[r2SCAN+rVV10] bare m-HfO2(-111) surface, surface Hf atom (bonded to 6 O, and to O of the adsorbate; 1.4 Å below the adsorbate-free surface's top heavy atom; one of 2 alike) beside reacted acetic acid (split into C2H3O2 (on Hf) and H (on O)), adsorbed at an areal density of 0.76/nm² (remark: other products may be lower): d_min(Hf–O) = 2.06 Å, longest Hf–O bond = 2.21 Å, length of the Hf-O bond to the adsorbed species = 2.16 Å
[r2SCAN+rVV10] hydroxylated α-Al2O3(0001), with 15.3 bridging OH per nm², Hf atom (in C12H27HfO3; bonded to 3 O, and to 3 O of the surface) of the adsorbed product of the step O-H* + Hf(OtBu)4 → O-Hf(OtBu)3* + tBuOH, coverage 0.73 per nm² (remark: the product may have lower forms): d_min(Hf–O) = 1.94 Å, longest Hf–O bond = 2.01 Å, shortest Hf–O bond length to the surface = 2.07 Å, maximum Hf–O bond distance to the substrate = 2.33 Å, vertical position with respect to the top non-H surface atom prior to adsorption = 1.7 Å
[r2SCAN+rVV10] amorphous SiO2 with 4.1 OH per nm², Hf atom (in C8H20HfO4; bonded to 4 O, and to O of the surface) of reacted Hf(OEt)4 (split into C6H15HfO3 (on O) and C2H5O (on Si)), coverage 0.34 per nm² (remark: one small patch, and a learned potential made the glass; the surface is metastable, as it has a lower form; other products may be lower): d_min(Hf–O) = 1.91 Å, longest Hf–O bond = 2.47 Å, Hf–O(surf) bond length = 2.01 Å, vertical position with respect to the top non-H surface atom prior to adsorption = 0.8 Å